First-principles data

[r2SCAN+rVV10] KSi₂(NH)(NH₂)N₂ in P2₁: formation energy from the elements = -0.8 eV/atom